Ta2RuNi (space group P4/mmm) by DFT-HSE06 => Debye temperature from elastic constants 291.7 K
ZrBa2S2Se2 (space group I4/mmm, no. 139) by PET-OMat-S (machine-learned potential) => elastic modulus C44 16.68 GPa, Poisson's ratio νH in the Hill approximation 0.288, longitudinal acoustic velocity (polycrystalline average) 4.242 km s⁻¹, vt (polycrystal) 2.316 km s⁻¹, Debye temperature from elastic constants 248.4 K
BaZn2P2 (space group P-3m1) by DFT-PBEsol => calculated bandgap 0.50 eV
Na2Pt (space group Fm-3m) by DFT-HSE06 => calculated bandgap 1.06 eV